Task: estimate the DFT (r2SCAN) result for half-Heusler MnCoSb.
Answer: d ln M/d ln V 1.26 and bulk modulus B 102 GPa